DFT results

hexagonal Th7Te12 (P-6, hexagonal), neutral carbon interstitial, 38-atom simulation cell by PBEsol => density of states within about 0.4 eV of the Fermi level 0.282 states/eV per atom
monoclinic Ti3V2C5 (C2/m, monoclinic), (010) surface, 8.4 Å thin film by PBEsol => density of states within about 0.2 eV of the Fermi level 0.267 states/eV per atom
trigonal Li2UN2 (P-3m1, trigonal) by HSEsol (remark: doubtful) => calculated band gap 1.16 eV
orthorhombic Cd2Zn2STe3 (Amm2, orthorhombic) by HSE06 => calculated widest gap near the Fermi level 1.198 eV, calculated gap between filled and empty levels 1.198 eV
tetragonal CsRbCu2F6 (I422, tetragonal) by PBEsol => shear modulus (Hill average) 18.46 GPa, Young's modulus (Hill average) 46.86 GPa, highest zone-centre vibration of the computed cell 512.9 cm⁻¹, energy of mixing from CsCuF3 and RbCuF3 in the I4/mcm structure 8.219 meV/atom, Poisson's ratio (Hill average) 0.269, longitudinal speed of sound in a polycrystal 3.416 km/s
ZrPt2S2Te4 (P3m1), neutral S vacancy (site 2 of 2), 36-atom cell by MS0 => density of states within about 0.4 eV of the Fermi level 0.347 states/eV per atom
rhombohedral In3GaTe4 (R-3m, rhombohedral), (11-20) surface, 8.6 Å thin film by r2SCAN => surface energy 0.22 J/m2
orthorhombic BaSc2Te4 (Cmcm, orthorhombic), cadmium-on-scandium substitution, 1/8 substitution by PBEsol (remark: doubtful: it relaxed to a cell whose proportions differ from the given one's by over 8%) => substitution energy 3.00 eV
Mg3Y3CuGe2 (P-62m), (10-10) surface, 18.6 Å film by MS-PBEl => calculated band gap 0.00 eV
trigonal GaAl5P2As4 (P3m1, trigonal), neutral gallium-on-aluminum antisite defect (site 5 of 5), 48-atom cell, chemical potentials of the pure elements by LDA (remark: doubtful: it includes the strain energy of another functional's geometry) => defect formation energy 0.43 eV
orthorhombic V4C3 (Cmmm, orthorhombic), neutral interstitial carbon, 28-atom simulation cell by LDA => density of states within about 0.4 eV of the Fermi level 0.537 states/eV per atom
cubic MgRh2 (Fd-3m, cubic) by HSE06 => bulk modulus 167 GPa
cubic ZrS2 (Fd-3m, cubic), (001) surface, 5.1 Å thin film by LDA (remark: doubtful: it includes the strain energy of another functional's geometry) => surface energy 0.66 J/m2
orthorhombic Ni3Cu2Ga (Cmmm, orthorhombic), (100) surface, 7.3 Å thin film by r2SCAN => mean distance to the nearest neighbour 2.427 Å, distance between the film's outermost nuclei 5.541 Å, shortest distance between two atoms 2.386 Å
triclinic BiSb7O14 (P1, triclinic) by r2SCAN => mean electron mass 0.86 m_e
orthorhombic Au6Ag5Ge (Immm, orthorhombic), neutral silver-on-gold antisite defect (next to 6 Ag, 4 Au and 2 Ge), 36-atom simulation cell by r2SCAN => mean outward shift of the defect site's first shell of neighbours 0.002 Å, largest shift of a host atom 0.066 Å
trigonal NaLi2LaP2 (P-3m1, trigonal), (11-20) surface, 10.7 Å thin film by PET-MAD-S 1.6+D3(BJ) (machine-learned potential) => surface energy 1.19 J/m2
CoNi2, (001) surface slab, slab thickness ca. 12 Å, Miller indices {111} referred to the underlying cubic lattice by HSE06 (remark: doubtful) => work function 4.21 eV
Ni2CuAl (I4/mmm) by MACE-MPA-0 (machine-learned potential) => lowest optical phonon at the zone centre (negative if imaginary) 170.3 cm⁻¹
orthorhombic La4RuAu3 (Pmm2, orthorhombic) by r2SCAN => calculated band gap 0.00 eV
In3SeF7, bromine-on-fluorine substitution (site 1 of 3) in a sheet, 1/21 substitution by PBEsol (remark: doubtful) => electron affinity 4.40 eV
cubic YHfCo4 (F-43m, cubic) by r2SCAN => lattice constant a 7.016 Å
orthorhombic InAl5P6 (C222, orthorhombic), sulfur-on-phosphorus substitution (next to 3 Al and 1 In), 1/12 substitution by PBEsol => substitution energy 0.16 eV
triclinic Pb3CdSn3Te7 (P1, triclinic) by B3PW91 => calculated widest gap near the Fermi level 1.023 eV, calculated gap between filled and empty levels 1.023 eV